First-principles data

Cu2HgSnTe3Se in Cm, electrons by HSE06 with spin–orbit coupling -> Seebeck coefficient at 600 K and a carrier concentration of 1e+18 cm⁻³ -149 μV K⁻¹, Seebeck coefficient at 600 K and a carrier concentration of 1e+19 cm⁻³ -178 μV K⁻¹, Seebeck coefficient at 600 K and a carrier concentration of 1e+20 cm⁻³ -78 μV K⁻¹
Sb2Se2S in R-3m by r²SCAN with spin–orbit coupling (remark: The undoped crystal's own electrons and holes change the coefficient by 10 μV/K or more up to 10¹⁸ per cm³ at 300 K, up to 10¹⁹ at 600 K and up to 10¹⁹ at 900 K, and the second set's often at heavier doping and lower temperature too. Those values hang on the gap, and on giving electrons and holes the same relaxation time. r2SCAN usually makes a gap too narrow. HSE06 gives these bands a gap of 0.18 eV) -> undoped Seebeck coefficient at 300 K in the density-of-states scattering model -39 μV K⁻¹, undoped Seebeck coefficient at 600 K in the density-of-states scattering model -38 μV K⁻¹, undoped Seebeck coefficient at 900 K in the density-of-states scattering model -39 μV K⁻¹
orthorhombic Ga₂Se₃, positive charge carriers (holes) by r²SCAN with spin–orbit coupling (remark: The undoped crystal's own electrons and holes change the coefficient by 10 μV/K or more up to 10¹⁸ per cm³ at 900 K, and the second set's often at heavier doping and lower temperature too. Those values hang on the gap, and on giving electrons and holes the same relaxation time. r2SCAN usually makes a gap too narrow. HSE06 gives these bands a gap of 1.61 eV) -> Seebeck coefficient at 900 K and a carrier concentration of 1e+18 cm⁻³ 668 μV K⁻¹, Seebeck coefficient at 900 K and a carrier concentration of 1e+19 cm⁻³ 484 μV K⁻¹, Seebeck coefficient at 900 K and a carrier concentration of 1e+20 cm⁻³ 288 μV K⁻¹, Seebeck coefficient at 900 K and a carrier concentration of 1e+21 cm⁻³ 105 μV K⁻¹
monoclinic C₄H₆CuO₆ in P2₁/c by r²SCAN+rVV10 -> specific heat at constant volume at 298 K 0.860 J g⁻¹ K⁻¹
triclinic HK₂S₄SbZn in P1̄, positive charge carriers (holes) by r²SCAN with spin–orbit coupling -> Seebeck coefficient at 900 K and a carrier concentration of 1e+18 cm⁻³ 788 μV K⁻¹, Seebeck coefficient at 900 K and a carrier concentration of 1e+19 cm⁻³ 590 μV K⁻¹, Seebeck coefficient at 900 K and a carrier concentration of 1e+20 cm⁻³ 392 μV K⁻¹, Seebeck coefficient at 900 K and a carrier concentration of 1e+21 cm⁻³ 195 μV K⁻¹
Sn3O4 in P21/c, at 600 K by r²SCAN+rVV10 -> median vg of heat-carrying phonons along the direction of lowest κ 1.4 km/s, median lifetime of heat-carrying phonons along the direction of lowest thermal conductivity 36 ps
triclinic AlGaMgSe₂Te₂ in P1 by r²SCAN and r²SCAN+rVV10 -> largest ωLO among the polar modes 368 cm⁻¹
monoclinic Ba₂CaIn₂P₄ in C2/m, absolute temperature 300 K by r²SCAN+rVV10 -> cubic anharmonic force as a percentage of the harmonic force at classical thermal displacements 20, four-phonon percentage of the total scattering rate of heat-carrying phonons 8, 100 × κC/(κP + κC) 5